Simulation summary

Task: estimate the ωB97M-V//ωB97X-D3(BJ) result for the gas-phase dissociation W(NtBu)2(NMe2)⁺ → W(NtBu)(NMe2) + NtBu⁺ (rearranged) (remark: not checked against measurements; a ground state's spin is unsure).
Answer: D(0 K) 5.13 eV

Task: estimate the ωB97M-V//ωB97X-D3(BJ) result for the gas-phase dissociation SiF3(hfac)⁻ → SiF2(hfac)⁻ + F (hfac: hexafluoroacetylacetonato) (remark: not checked against measurements).
Answer: D(0 K) 5.03 eV

Q: What does ωB97M-V//ωB97X-D3(BJ) give for the gas-phase dissociation GaMe(OiPr)⁺ → GaMe⁺ + OiPr (remark: not checked against measurements)?
A: The D(0 K) is 3.77 eV.

Q: What does ωB97M-V//ωB97X-D3(BJ) give for the gas-phase dissociation Zn(SMe)⁺ → Zn + SMe⁺ (remark: not checked against measurements)?
A: The D(0 K) is 2.34 eV.